Calculated properties

AMSET without the carriers' screening of phonons (r2SCAN's bands fitted to HSE06's, with spin-orbit coupling) gives CuGaSeS in I212121 a polar optical phonon (POP) fraction of intrinsic electron scattering at 600 K of 93 %, an n-type power factor anisotropy at 600 K (AMSET, best-axis peak over worst-axis value at the same doping) of 1.1, a maximum n-type power factor along the best axis at 600 K (AMSET) of 7.1 μW/(cm K²), an electron conductivity σ_n at 600 K (10¹⁹ electrons/cm³, AMSET) of 235 S/cm and an AMSET carrier mobility at an n-type doping level of 10¹⁹ cm⁻³ and T = 600 K of 147 cm²/Vs.